First-principles data

When bismuth vanadium tetraoxide (BiVO4) (space group Pnna) is calculated with r2SCAN+rVV10, the magnetization M is 0.0 μ_B/atom.